Computed values

Al2AsSb [Cm] / MACE-MPA-0+D3(BJ) (machine-learned potential) / volume: 25.5 Å³ per atom